Computed values

Formula; Symmetry; Theory; Calculated electronic band gap [eV]
MgZrIrAl; F-43m; HSEsol; 1.5
In1 Mg2 Na1 Se4; I-42m, no. 121; hybrid DFT (HSE06); 3.0
Cd1 Mg2 Ni1; Fm-3m, no. 225; hybrid DFT (HSE06); 0.0
Cs3 Nb1 O8; I-42m, no. 121; hybrid DFT (HSE06); 4.6